DFT results

HSE gives a Li_i center in β-Si3N4 (defect charge of +1) (remark: rough, as an atom is too loosely held to be harmonic) a smallest eigenvalue of the on-site force-constant matrix of Li of 0.6 eV/Å², a middle eigenvalue of the on-site force-constant matrix of Li of 2.1 eV/Å² and an on-site force constant of Li along the stiffest direction of 2.1 eV/Å².
GGA-PBEsol gives the band of the symmetric Ge-Si stretch of SiH2 bonded to two Ge (one mode per cell) at the reacting site after the step SiH2(g) → SiH2* (at the two atoms of one dimer (bare Ge and bare Ge)) on clean (2 × 1) Si(001) surface (2.4 nm² surface cell) (remark: not checked against measurements; the product may have lower forms) an IR intensity per cell from the dynamic dipole normal to the surface of 0.2 km/mol.
r²SCAN predicts that an O atom (bonded to 4 In; 3.52 Å from the defect) at interstitial H (charge +1; as a hydroxyl; nearest metals Zn at 2.4 Å, Zn at 2.4 Å, In at 2.7 Å, In at 2.7 Å and In at 2.7 Å) in reduced-density amorphous InGaZnO4 (ρ = 5.24 g cm⁻³) (remark: such values missed their lab check; a learned potential made the glass; the sign means little, as η is near 1) has an oxygen-17 quadrupolar coupling C_Q of 1.61 MHz and an asymmetry parameter η of the electric field gradient tensor of 0.99.
PBEsol ΔSCF on r²SCAN+rVV10 geometries predicts that an N atom (bonded to 2 C, and to Mo of the surface) of intact adsorbed pyridine on bare Mo(110) (coverage 0.89 per nm²) (remark: not checked against measurements) has a core-level N 1s binding-energy shift (relative to N bonded to 2 C in gaseous pyridine, after adding the adsorbate-free surface's work function) of -1.76 eV.
PBEsol on rescaled r²SCAN geometries gives a H_i center in Pd in Fm-3m (a further low-energy defect structure, 6 Pd adjacent to the H atom, which lies 1.96 Å from the closest ideal Pd site) (remark: not checked against measurements; run without spin, though r2SCAN would give the crystal moments) a ZPE-uncorrected site energy measured from the r2SCAN-preferred hydrogen site (4-fold coordinated by palladium) of -0.17 eV.
transition-state theory on ωB97M-V//PBE0-D3(BJ) predicts that the gas-phase reaction Ir(iPr-amd)(CO)2 + NH3 → Ir(NH2)(CO)2 + HiPr-amd (iPr-amd: N,N'-diisopropylacetamidinato) (remark: not checked against measurements; the saddle lies below the separated products; the barrier from the reactants' complex may be much higher) has a log10 of the rate per molecule in s⁻¹ at a co-reactant partial pressure of 100 Pa and 200 °C of -6.0, a log10 of the rate per molecule in s⁻¹ at a co-reactant partial pressure of 100 Pa and 300 °C of -3.4 and a log10 of the rate per molecule in s⁻¹ at a co-reactant partial pressure of 100 Pa and 400 °C of -1.5.
r²SCAN gives an O atom (neighbours Zn at 1.95 Å (which has 4 O), Ga at 2.14 Å (5 O), In at 2.19 Å (6 O), In at 2.24 Å (6 O); H at 2.24 Å; 2.24 Å from the defect) at interstitial H (charge 0; as H on metal; nearest metals Zn at 1.7 Å, In at 2.6 Å, In at 2.7 Å, Zn at 3.0 Å and Ga at 3.0 Å) in amorphous phase of In-Ga-Zn-O with 3:1:2 cation stoichiometry (remark: a learned potential made the glass; the structure isn't a minimum in HSE06; this form is never the stable one in HSE06) a ¹⁷O a_iso of -35.6 MHz, a smallest-magnitude principal value of the ¹⁷O hyperfine tensor of -19.0 MHz, a ¹⁷O HFC tensor principal value of intermediate magnitude of -19.4 MHz and a ¹⁷O hyperfine coupling Azz (largest-magnitude principal value) of -68.3 MHz.
HSE predicts that a germanium dangling bond back-bonded to three germanium atoms near the interface of GeO2 with Ge(001) (0.9 Å into the Ge from interface 1, total charge 0, reaction: Ge• + HF → Ge-F + H) (remark: one path at one site in one model; not checked against measurements) has an energy of the initial state with respect to the neutral dangling bond plus free HF of -0.09 eV, a FS energy referenced to the separated reactants, neutral dangling bond and gas-phase HF of 1.75 eV and a reaction energy from isolated reactants to isolated products of 1.66 eV.